DFT results

## CdI2-type HfS$_2$, 2D form, 3L
rev-vdW-DF2 results
ionization energy: 6.49 eV

## trigonal Sr$_3$SSe$_2$(11$\bar{2}$0) slab (P$\bar{3}$m1), film thickness 8.7 Å
r²SCAN results
ionization energy: 4.36 eV

## monoclinic MoReS$_4$ (Pm), 2D form, 2L
r2SCAN+D3(BJ) results
ionization energy: 4.86 eV

## ZrSeTe, 2D form
BEEF-vdW results
ionization energy: 5.09 eV